{"compound": "(0001) Ga1 In1 O3 surface", "space_group": "R-3, #148", "system": "14.1 Å slab", "method": "PBE0@PBE", "computed minimum direct band gap [eV]": 4.064, "experiment": "bulk Ga1 In1 O3 (β-Ga2O3 type, C2/m): band gap 3.3 eV (approximate)"}